Calculations on Si$_2$Se (Cmcm, #63) with LDA yield an enthalpy of formation of -0.15 eV per atom. Calculations on Ti$_4$CuBi$_2$ intermetallic (I4/mcm, #140) with optPBE-vdW (remark: doubtful: it includes the strain energy of another functional's geometry) yield an enthalpy of formation of -0.14 eV per atom. Calculations on CuPt7Au (Imm2) with PET-OMAD-S (machine-learned potential) yield an enthalpy of formation of -0.01 eV per atom. With r2SCAN+rVV10, we obtain for SrCF (C2/m, #12) an enthalpy of formation of -2.23 eV per atom. With GGA-PBEsol, we obtain for Ti$_2$TaRh$_3$ intermetallic (P4/mmm, #123) an enthalpy of formation of -0.65 eV per atom. Calculations on CsK$_2$At$_3$ (P-3m1, #164) with GGA-PBEsol yield an enthalpy of formation of -1.45 eV per atom. With r²SCAN, we obtain for SrAgCu2Sb2 (P-3m1) an enthalpy of formation of -0.35 eV per atom. With r2SCAN+SOC, we obtain for Sr$_2$CaBN$_3$ (P4/mmm, #123) (remark: doubtful: it includes the strain energy of another functional's geometry) an enthalpy of formation of -1.15 eV per atom.